First-principles data

Mo2VCsO8 (space group No. 164), (10-10)-oriented surface, film thickness 4.9 Å; r2SCAN; E_vac − E_CBM: 4.67 eV